YTiVIr2 (F222)
functional: HSE12s
volume: 18 Å³/atom

LiRuO3(001) (Pnma), film 10.0 angstroms in thickness
functional: HSEsol
remark: doubtful
computed band gap: 0.4 eV

ordered Cd0.8Zn0.2Se0.2Te0.8(100) (I-4m2), film 9.0 angstroms in thickness
functional: HSE06
mean distance to the nearest neighbour: 2.693 Å
distance between the film's outermost nuclei: 7.259 Å
shortest distance between two atoms: 2.605 Å

ZnV2O6(110) (Amm2), film 5.6 angstroms in thickness
functional: PBEsol
electron affinity: 5.7 eV